Computed values

Formula, Space group, Theory, "Electrons per atom (filled shells, Rb 4p)", "Band centre from the valence band top (filled shells, Rb 4p) [eV]", "Electrons per atom (filled shells, Bi 6s)", "Band centre from the valence band top (filled shells, Bi 6s) [eV]", "Electrons per atom (filled shells, Bi 6p)", "Band centre from the valence band top (filled shells, Bi 6p) [eV]"
monoclinic Rb2BiCu3F12, C2/m, r2SCAN+U, 6.0, -7.53, 1.9, -7.08, 0.9, -3.87